| formula | symmetry | case | method | remark | result |
|---|---|---|---|---|---|
| Ga3In3SSe5 | Cm, #8 | sheet, layer count 1 | DFT-LDA | doubtful: it includes the strain energy of another functional's geometry | formation energy -0.5 eV/atom |
| Rh4Cr3 | I4/mmm, #139 | - | r2SCAN+rVV10 | - | theoretical band gap 0.0 eV |
| LiRbO | Pnma, #62 | (1 0 0) surface plane, d_slab = 9.7 Å | HSE06 hybrid DFT | - | ionization energy 3.0 eV |
| HfBaAs2 | P63/mmc, #194 | neutral native Hf interstitial, supercell size: 32 atoms | BEEF-vdW | - | density of states within about 0.4 eV of the Fermi level 0.301 states/eV per atom |
| CN | Pnnm, #58 | (0 1 0) surface plane, d_slab = 10.6 Å | DFT (PBEsol) | - | surface energy 2.1 J/m2 |
| wolframite-type MoNiO4 | - | (0 0 1) surface plane, d_slab = 7.3 Å | DFT (PBEsol) | not the ground state | net magnetic moment 0.3 μB/atom |
| IrKF6 | R-3m, #166 | (11-20) surface plane, d_slab = 3.8 Å | r2SCAN+SOC | - | ionization energy 7.2 eV |
| YLaS2 | R-3m, #166 | (11-20) surface plane, d_slab = 5.9 Å | DFT (PBEsol) | - | work function 2.5 eV |
| Ti3NbO8 | Pmm2, #25 | neutral native Ti interstitial, supercell size: 24 atoms | HSEsol | - | density of states within about 0.4 eV of the Fermi level 0.343 states/eV per atom |
| LaCsTe2 | R-3m, #166 | neutral La vacancy, supercell size: 28 atoms | TM | - | net spin moment of the cell 3 μB; largest spin moment on one atom 0.225 μB |
| GeSbTe3 | - | sheet | HSE06 hybrid DFT | - | density of states within about 0.4 eV of the Fermi level 0.412 states/eV per atom |
| Mg6SSe5 | C2/m, #12 | - | HSE06 hybrid DFT | - | shortest distance between two atoms 2.649 Å |
| SnAlZn2Ba | I4mm, #107 | (1 0 0) surface plane, d_slab = 4.6 Å | DFT (PBEsol) | - | surface energy 0.8 J/m2 |
| Zr4TiN5 | I4/m | (110) surface, 20.1 Å film | DFT-LDA | doubtful: it includes the strain energy of another functional's geometry | surface energy 2.6 J/m2 |
| ZnIr3Y2 | R-3m, #166 | - | DFT-LDA | - | density of states within about 0.4 eV of the Fermi level 0.727 states/eV per atom |
| BSe | R-3m, #166 | sheet, layer count 1 | r2SCAN+rVV10 | - | ionization energy 5.9 eV |
| wurtzite AlP | P63mc, #186 | (11-20) surface plane, d_slab = 15.4 Å | r2SCAN meta-GGA | - | surface energy 1.0 J/m2 |
| HgK2Te2 | C2/m, #12 | (1 1 0) surface plane, d_slab = 14.6 Å | DFT (PBEsol) | - | electron affinity 1.9 eV |
| SnPd9Hf2 | P4/mmm, #123 | - | HISS | - | density of states within about 0.4 eV of the Fermi level 0.129 states/eV per atom |
| ZrHfO4 | I41md, #109 | neutral O vacancy (site 5 of 5), supercell size: 48 atoms | HSE06 hybrid DFT | doubtful: the result may have an error that comes from the set-up or the analysis | mean outward shift of the defect site's first shell of neighbours -0.065 Å |
| Si2CGe | C2/m | - | HSE06 hybrid DFT | - | density of states within about 0.2 eV of the Fermi level 0.070 states/eV per atom |
| Pt5Ag4 | I4/mmm, #139 | - | PET-OMAD-S (machine-learned potential) | - | volume 16 Å³/atom |
| Mn2Ti3Hf | P4/mmm, #123 | - | r2SCAN meta-GGA | - | volume 15 Å³/atom |
| In4AuAg3O8 | R-3m, #166 | - | DFT (PBEsol) | - | mean electron effective mass 0.94 m_e |
| Al4CuAg2Ir | P3m1, #156 | (11-20) surface plane, d_slab = 8.4 Å | DFT-LDA | doubtful: it includes the strain energy of another functional's geometry | surface energy 1.7 J/m2 |
| AlYCO | R-3m, #166 | (11-20) surface plane, d_slab = 6.9 Å | r2SCAN+D3(BJ)-ATM | - | ionization energy 3.5 eV |
| Al6Ni3PtCo2 | - | (100) film, ~12 Å thick ({102} of the parent tetragonal lattice), outermost Co replaced by Ru | r2SCAN meta-GGA | - | net magnetic moment 0.1 μB/atom |
| PtSbSe | P213, #198 | (0 0 1) surface plane, d_slab = 9.5 Å | DFT (PBEsol) | - | density of states within about 0.2 eV of the Fermi level 0.355 states/eV per atom |
| Ga2Sc5YO2 | Amm2, #38 | - | DFT (PBEsol) | - | volume 17 Å³/atom |
| Mg2Ca2SrBa3 | Immm, #71 | - | DFT (PBEsol) | - | density of states within about 0.4 eV of the Fermi level 1.226 states/eV per atom; energy of mixing from Ba3Sr3Mg2 and Ba3Ca3Mg2 in the Immm structure -1.606 meV/atom |
| ZnIn2VO6 | P1 | neutral V-on-In antisite (site 1 of 2), 30-atom cell | HISS | - | theoretical gap between filled and empty levels 3.028 eV; net spin moment of the cell 5 μB; largest spin moment on one atom 1.624 μB |
| ZnAgPtSc | F-43m, #216 | (1 1 0) surface plane, d_slab = 4.5 Å | r2SCAN meta-GGA | - | density of states within about 0.2 eV of the Fermi level 0.602 states/eV per atom |